Calculated properties

[r2SCAN] Sr₆RhGa₂ (P6̄2m): unscreened plasma energy of the conduction electrons = 1.89 eV, minimum unscreened ħω_p over polarizations = 1.33 eV, ħω of the lowest plasmon = 5.63 eV, plasmonic quality factor −ε1/ε2 at 633 nm = 0.70, solar absorptance of an opaque sample = 43 %, visible light transmittance of a 10 nm film = 40 %
[r2SCAN] Nb₄Ni₂In₅ (P2/m): unscreened plasma energy of the conduction electrons = 2.53 eV, minimum unscreened ħω_p over polarizations = 2.31 eV, ħω of the lowest plasmon = 14.61 eV, solar absorptance of an opaque sample = 44 %, visible light transmittance of a 10 nm film = 20 %, width of the hyperbolic region = 0.00 eV
[r2SCAN] MgRuAs (Pnma): unscreened plasma energy of the conduction electrons = 3.41 eV, minimum unscreened ħω_p over polarizations = 2.76 eV, ħω of the lowest plasmon = 19.36 eV, solar absorptance of an opaque sample = 51 %, visible light transmittance of a 10 nm film = 28 %, width of the hyperbolic region = 0.00 eV
[r2SCAN] Y₂RuSnSi (C2/m): unscreened plasma energy of the conduction electrons = 2.22 eV, minimum unscreened ħω_p over polarizations = 1.71 eV, ħω of the lowest plasmon = 15.53 eV, solar absorptance of an opaque sample = 53 %, visible light transmittance of a 10 nm film = 29 %, width of the hyperbolic region = 0.00 eV
[r2SCAN] CaNi2RhB (P4/mmm): unscreened plasma energy of the conduction electrons = 2.42 eV, minimum unscreened ħω_p over polarizations = 2.13 eV, ħω of the lowest plasmon = 14.26 eV, plasmonic quality factor −ε1/ε2 at 633 nm = 0.48, solar absorptance of an opaque sample = 40 %, visible light transmittance of a 10 nm film = 25 %
[r2SCAN] AuCu3-type ThSn₃ (Pm3̄m): unscreened plasma energy of the conduction electrons = 7.37 eV, ħω of the lowest plasmon = 14.69 eV, plasmonic quality factor −ε1/ε2 at 633 nm = 0.28, solar absorptance of an opaque sample = 27 %, visible light transmittance of a 10 nm film = 17 %, average imaginary part of the interband relative permittivity (800–2500 nm) = 26
[r2SCAN] copper germanide (Imm2): unscreened plasma energy of the conduction electrons = 7.44 eV, minimum unscreened ħω_p over polarizations = 7.27 eV, ħω of the lowest plasmon = 15.21 eV, plasmonic quality factor −ε1/ε2 at 633 nm = 0.60, solar absorptance of an opaque sample = 28 %, visible light transmittance of a 10 nm film = 20 %
[r2SCAN] HfNbIr₆ (P4/mmm): unscreened plasma energy of the conduction electrons = 5.58 eV, ħω of the lowest plasmon = 14.04 eV, solar absorptance of an opaque sample = 41 %, visible light transmittance of a 10 nm film = 13 %, width of the hyperbolic region = 0.00 eV, average imaginary part of the interband relative permittivity (800–2500 nm) = 30
[r2SCAN] CaSc₄In₅ (P4/mmm): unscreened plasma energy of the conduction electrons = 3.14 eV, minimum unscreened ħω_p over polarizations = 2.32 eV, ħω of the lowest plasmon = 12.37 eV, plasmonic quality factor −ε1/ε2 at 633 nm = 0.10, solar absorptance of an opaque sample = 42 %, visible light transmittance of a 10 nm film = 23 %
[r2SCAN] AuTiS2 (R-3m): unscreened plasma energy of the conduction electrons = 3.73 eV, minimum unscreened ħω_p over polarizations = 3.60 eV, ħω of the lowest plasmon = 19.40 eV, interband threshold energy Eib = 0.54 eV, solar absorptance of an opaque sample = 62 %, visible light transmittance of a 10 nm film = 47 %
[r2SCAN] Mg6Ir7Al16 (Fm-3m): unscreened plasma energy of the conduction electrons = 2.95 eV, ħω of the lowest plasmon = 18.56 eV, plasmonic quality factor −ε1/ε2 at 633 nm = 0.19, solar absorptance of an opaque sample = 41 %, visible light transmittance of a 10 nm film = 31 %, average imaginary part of the interband relative permittivity (800–2500 nm) = 46
[r2SCAN] Pt₇GaGe₂Bi₂ (I4/mmm): unscreened plasma energy of the conduction electrons = 4.65 eV, minimum unscreened ħω_p over polarizations = 2.97 eV, ħω of the lowest plasmon = 13.90 eV, solar absorptance of an opaque sample = 35 %, visible light transmittance of a 10 nm film = 16 %, width of the hyperbolic region = 0.00 eV
[r2SCAN] D0a MoNi₃: unscreened plasma energy of the conduction electrons = 3.89 eV, minimum unscreened ħω_p over polarizations = 2.37 eV, ħω of the lowest plasmon = 9.83 eV, solar absorptance of an opaque sample = 35 %, visible light transmittance of a 10 nm film = 8 %, width of the hyperbolic region = 0.00 eV
[r2SCAN] Ba₂Ir₃PtSb₄ (P4̄m2): unscreened plasma energy of the conduction electrons = 3.93 eV, minimum unscreened ħω_p over polarizations = 2.26 eV, ħω of the lowest plasmon = 12.87 eV, plasmonic quality factor −ε1/ε2 at 633 nm = 0.23, solar absorptance of an opaque sample = 45 %, visible light transmittance of a 10 nm film = 42 %
[r2SCAN] LaYInGa (F4̄3m): unscreened plasma energy of the conduction electrons = 3.88 eV, ħω of the lowest plasmon = 10.87 eV, interband threshold energy Eib = 0.30 eV, plasmonic quality factor −ε1/ε2 at 633 nm = 0.25, solar absorptance of an opaque sample = 38 %, visible light transmittance of a 10 nm film = 19 %
[r2SCAN] TaCoRhCu (Pmmm): unscreened plasma energy of the conduction electrons = 3.17 eV, minimum unscreened ħω_p over polarizations = 2.95 eV, ħω of the lowest plasmon = 15.74 eV, solar absorptance of an opaque sample = 40 %, visible light transmittance of a 10 nm film = 11 %, width of the hyperbolic region = 0.00 eV